DFT results

1. Fe3Rh3AsP2 (Pm), +2.25% uniaxial strain along [010]: GGA-PBEsol magnetization M 0.69 μB/atom
2. Fe2Pt3 (R-3m, No. 166), biaxially strained by -1% in the (0001) plane: LDA magnetization M 1.18 μB/atom
3. CrAs (Pnma, No. 62): RPBE magnetization M 1.24 μB/atom; vs expt.: CrAs (zincblende, F-43m): saturation moment per atom 1.5 μB (film, 300 K, epitaxial on GaAs(001), field in plane, SQUID magnetometry)
4. Mn3Ru3Ge2 (Amm2): GGA-PBE (remark: doubtful) magnetization M 0.93 μB/atom
5. EuAlO2Br (C2/m): PBE+U magnetization M 1.40 μB/atom
6. MnCrP2 (P-3m1, No. 164), lattice parameters set to MnVP2 values: GGA-PBE magnetization M 0.39 μB/atom
7. CrFeP2O8 (P21/m, No. 11): PBE+U magnetization M 0.17 μB/atom
8. BiCrO3 (R32, No. 155): r²SCAN magnetization M 0.60 μB/atom; vs expt.: BiCrO3 (C2/c): saturation moment per atom 0.01 μB (in a saturating field, approximate weak net moment of antiferromagnet, below 120 K)